crystal & space group & system & method & remark & result \\
\hline
clean monoclinic HfO₂(001) surface & - & surface Hf atom (bonded to 5 O and H, and to C of the adsorbate; 0.8 Å below the adsorbate-free surface's top heavy atom) beside intact adsorbed ZnEt2, areal coverage of 0.95 per square nanometer & r²SCAN on r²SCAN+rVV10 geometries & the surface is metastable, as it has a lower form & Bader charge on Hf in the ground state 2.58 e; Bader charge of Hf with the core hole (hole charge included) 2.69 e \\
monoclinic HfO2(001) between Ti3AlC(001) electrodes & - & Hf atom (bonded to 5 O at 1.95 to 2.43 Å; 4.1 Å from the defect's centre; 2.7 Å into the monoclinic HfO2(001) from the electrode's outer plane) at a Ti vacancy (in the electrode's outer plane) in a stack & DFT-r2SCAN & one small model of the interface; atoms move off their sites; the stack's own moments are left out & Bader charge on Hf in the ground state 2.33 e; change in the atom's electron count on creating its core hole, for bands within about 1 eV of the Fermi level 0.62 \\
fluorine-terminated (101) surface of α-cristobalite SiO₂ with 4.9 F atoms/nm² & - & Hf atom (bonded to 4 N, and to F of the surface) of intact adsorbed Hf(NEtMe)4, areal coverage of 0.61 per square nanometer & r²SCAN on r²SCAN+rVV10 geometries & - & Bader charge on Hf in the ground state 2.36 e; Bader charge of Hf with the core hole (hole charge included) 2.35 e; Bader electrons gained by the adsorbate upon core-hole creation (overestimates the charge transfer) 0.10 \\
Nb₂N & P-31m, No. 162 & Hf_Nb & DFT-r2SCAN & - & net Bader charge of hafnium 1.38 e; atomic magnetic moment of hafnium 0 Bohr magnetons; relaxation volume 2.2 Å^3; nearest Hf–N separation 2.19 Å \\
HfO₂ (amorphous) contacted on both sides by TiN(001) & - & Hf atom (bonded to 4 O at 1.91 to 2.59 Å and 1 N at 2.03 Å; 1.9 Å from the defect's centre; 3.4 Å into the amorphous HfO2 from the electrode's outer plane) at an O vacancy (2.2 Å into the amorphous HfO2 from the electrode's outer plane) in a stack & DFT-r2SCAN & one small model of the interface; the stack has a lower, rebuilt form; includes a wider rearrangement of the stack; atoms move off their sites & Bader charge on Hf in the ground state 2.58 e; change in the atom's electron count on creating its core hole, for bands within about 1 eV of the Fermi level 0.55 \\
zircon-type HfSiO₄ & - & nearest-neighbor V_Hf–V_O pair, charge 0, atom: Hf with 7 O at 1.97 to 2.22 Å, 3.7 Å from the defect & DFT-r2SCAN & - & ground-state Bader charge of Hf 2.71 e; Δq_Bader(Hf) relative to the pristine bulk -0.03 e \\
hydroxylated hexagonal La₂O₃(0001) with a surface OH concentration of 10.0 × 10¹⁴ cm⁻² & - & Hf atom (in C4H13HfN2O; bonded to O and 2 N, and to 3 O of the surface) of the adsorbed product of the step O-Hf(NMe2)3* + H2O → O-Hf(NMe2)2(OH)* + HNMe2 (earlier: Hf(NMe2)4 binds at O-H and loses NMe2 as HNMe2), areal coverage of 0.83 per square nanometer & r²SCAN on r²SCAN+rVV10 geometries & one of several forms of this termination; the surface is metastable, as it has a lower form; the product may have lower forms & Bader charge on Hf in the ground state 2.55 e \\